Calculated properties

Al$_{5}$NAs$_{4}$ in Cm was studied in vdW-DF3-opt2 (remark: doubtful), where its hole mass (harmonic mean over directions) equals 0.449 m_e. Within DFT (r2SCAN), KSnBr$_{3}$ in Cmcm is found to have a hole mass (harmonic mean over directions) of 0.554 m_e.